| Crystal | Symmetry | Method | Formation energy [eV/atom] |
|---|---|---|---|
| rhombohedral Al₂BiTiO₆ | R32 | r²SCAN | -2.55 |